| Compound | Symmetry | Case | Functional | Result |
|---|---|---|---|---|
| Bi8 F6 Si1 | I4mm | - | HSE06 with independent particles | HSE06 high-frequency dielectric constant in the independent-particle approximation 13.29; HSE06 absorption coefficient at 193 nm 108.15 per μm |
| cesium trifluoride (CsF3) | R-3m | wavelength: 193 | HSE06 with independent particles | HSE06 high-frequency dielectric constant in the independent-particle approximation 3.21 |